Calculated properties

Crystal, System, Method, Remark, Result
"2×1-reconstructed Si₀.₅Ge₀.₅(100) surface, one Cl per dimer atom", "etch step (*Si)2GeCl2 + Cl2(g) → (*Si)GeCl3 + *SiCl (Cl2 breaking the Ge-Si back bond; once the site has reacted with 1 Cl2), initial first coordination shell of one Ge: Cl at 2.14, 2.24 Å and Si at 2.37, 2.46 Å, in-plane cell area 1.22 nm²", r²SCAN+rVV10, includes the strain of a crowded layer; one random arrangement of the alloy, "length of the Ge–Cl bond formed in the reaction, in the product geometry 2.17 Å; length of the Si–Cl bond formed in the reaction, in the product geometry 2.10 Å"
H-terminated Ge(100)-(2×1) (one H per dimer atom), "etch step (*Ge)2(*GeH)GeF + HCl(g) → (*Ge)2GeClF + *GeH2 (HCl breaking the Ge-Ge dimer bond), 1.28 nm² slab model", r²SCAN+rVV10, -, "r(Ge–Cl) (newly formed bond, product) 2.17 Å; r(Ge–H) (newly formed bond, product) 1.53 Å"